DFT results

| compound | space group | theory | remark | ΔHf [eV per atom] | measured |
|---|---|---|---|---|---|
| TaLiSe3 | R3c | DFT (PBEsol) | - | -0.77 | - |
| Ga2CuHf | Cmcm | SevenNet-0 (machine-learned potential) | - | -0.36 | - |
| CoRhMnSi | F-43m | DFT (PBEsol) | - | -0.49 | - |
| ZnPt6Fe | P4/mmm | DFT (PBEsol) | - | -0.27 | - |
| In2Si5 | R-3m | RPA@r2SCAN | - | 0.52 | - |
| GaSc4C2Sb | P-6m2 | DFT (r2SCAN) | - | -0.80 | - |
| Al3Sc5C | P63/mcm | DFT (PBEsol) | - | -0.40 | - |
| PbSnMo6 | P4/mmm | hybrid DFT (HSE06) | - | 0.48 | - |
| Cu2TeBr6 | R-3 | rev-vdW-DF2 | - | -0.54 | - |
| CaH2 | P42/mnm | DFT (PBEsol) | - | -0.47 | CaH2 (Pnma): formation enthalpy -186.2 kJ/mol (298 K) |
| Ni4CoSi10 | C2/m | DFT-LDA | doubtful: it includes the strain energy of another functional's geometry | -0.43 | - |
| Al3PAs2 | I-4m2 | r2SCAN+D3(BJ) | - | -0.64 | - |
| AgFe2SbTe4 | I-42m | DFT (PBEsol) | not the ground state | 0.22 | - |
| Sc3AsOS2 | C2/m | DFT (r2SCAN) | - | -2.27 | - |
| Mg3Y3CuSi2 | P-62m | DFT (PBEsol) | - | -0.55 | - |
| rutile SnO2 | P42/mnm | rSCAN | - | -1.97 | formation enthalpy -581 kJ/mol (tetragonal, 293 K) |